cubic Ge (Fd3̄m, #227), fully relaxed (001)[110] shear deformation by r2SCAN meta-GGA → length of the most stretched Ge–Ge bond at 17.5% shear strain 2.581 Å, length of the most stretched Ge–Ge bond at 21% shear strain 2.609 Å, length of the most stretched Ge–Ge bond at 24.5% shear strain 2.634 Å, length of the most stretched Ge–Ge bond at 26.8% shear strain 2.649 Å, length of the most stretched Ge–Ge bond at 28% shear strain 2.656 Å, length of the most stretched Ge–Ge bond at 29.8% shear strain 2.669 Å